Q: What does SevenNet-0 (machine-learned potential) give for a 2D sheet of VCl₃ (+1.2% biaxial strain in its plane)?
A: The energy relative to the unstrained cell is 0.753 meV/atom and the mean in-plane stress, positive in tension is 0.251 N/m.

Q: What does PBEsol give for FePtNi₂ (space group #51) (+3% biaxial strain in the (100) plane) (remark: doubtful)?
A: The energy relative to the unstrained cell is 26.78 meV/atom.

Task: estimate the MACE-MPA-0 (machine-learned potential) result for Li2AuP (space group P63/mmc) (+2.4% biaxial strain in the (0001) plane).
Answer: energy relative to the unstrained cell 9.153 meV/atom and mean in-plane stress, positive in tension 3.720 GPa

Task: estimate the PBEsol result for Hf3ZrO8 (space group P-4m2) (+1% biaxial strain in the (100) plane).
Answer: energy relative to the unstrained cell 1.825 meV/atom and mean in-plane stress, positive in tension 2.883 GPa

Q: What does Stillinger-Weber (force field) give for ordered Cd₀.₅Hg₀.₅S₀.₅Te₀.₅ (space group #25) (+1% biaxial strain in the (001) plane)?
A: The energy relative to the unstrained cell is 1.119 meV/atom and the mean in-plane stress, positive in tension is 0.616 GPa.

Q: What does AM05 give for rutile TiO2 (space group P42/mnm) (+1% biaxial strain in the (001) plane, other dimensions held)?
A: The energy relative to the unstrained cell is 2.491 meV/atom and the mean in-plane stress, positive in tension is 4.296 GPa.

Q: What does RPBE give for Ba₂Sn (space group #62) (+3% uniaxial strain along [001])?
A: The energy relative to the unstrained cell is 3.640 meV/atom and the uniaxial stress, positive in tension is 0.837 GPa.

Q: What does rSCAN give for zinc-blende BeSe (space group #216) (-3.6% uniaxial strain along [111], other dimensions held)?
A: The energy relative to the unstrained cell is 13.06 meV/atom and the uniaxial stress, positive in tension is -6.866 GPa.

Task: estimate the rigid-ion Morse (force field) result for TiSiO₄ (space group #3) (+3.6% biaxial strain in the (001) plane).
Answer: energy relative to the unstrained cell 5.596 meV/atom and mean in-plane stress, positive in tension 2.030 GPa

Task: estimate the PBEsol result for Ba2ZrPbO6 (space group Fm-3m) (+2% biaxial strain in the (111) plane, other dimensions held).
Answer: energy relative to the unstrained cell 11.10 meV/atom and mean in-plane stress, positive in tension 6.002 GPa

Task: estimate the RPBE result for MgSiN₂ (space group #156) (+1% biaxial strain in the (0001) plane).
Answer: energy relative to the unstrained cell 2.285 meV/atom and mean in-plane stress, positive in tension 3.314 GPa

Q: What does r²SCAN give for ordered Al₀.₅In₀.₅P₀.₅As₀.₅ (space group #160) (+0.8% biaxial strain in the (11-20) plane) (remark: doubtful: it includes the strain energy of another functional's geometry)?
A: The energy relative to the unstrained cell is 4.530 meV/atom.

Q: What does PET-OMAD-S (machine-learned potential) give for ordered Mg₀.₁₂₅Zn₀.₈₇₅O (space group #160) (-1.5% biaxial strain in the (10-10) plane)?
A: The energy relative to the unstrained cell is 2.954 meV/atom and the mean in-plane stress, positive in tension is -2.656 GPa.

Task: estimate the PET-OMAD-S (machine-learned potential) result for NaMg₁₄Nb (space group #187) (+3% biaxial strain in the (11-20) plane, other dimensions held).
Answer: energy relative to the unstrained cell 10.44 meV/atom and mean in-plane stress, positive in tension 2.363 GPa

Task: estimate the PBE result for Zr₂N₂O (space group #11) (-3% biaxial strain in the (001) plane).
Answer: energy relative to the unstrained cell 29.42 meV/atom and mean in-plane stress, positive in tension -12.20 GPa

Task: estimate the PBE+D3(BJ) result for chalcopyrite AgAlSe2 (space group I-42d) (-3% biaxial strain in the (110) plane).
Answer: energy relative to the unstrained cell 11.07 meV/atom and mean in-plane stress, positive in tension -2.362 GPa